Within r²SCAN+rVV10, BaTiO3 (110) (P4mm) grown on Ba3In2O6 (001) (I4/mmm) is found to have a W_sep of 0.819 J/m^2, a shortest interatomic distance across the interface of 2.50 Å and an interface dipole potential of 0.873 eV.